Computed values

monoclinic In6AsSb5 (No. 8) was studied in PBE (remark: doubtful: it includes the strain energy of another functional's geometry), where its formation energy equals -0.14 eV per atom.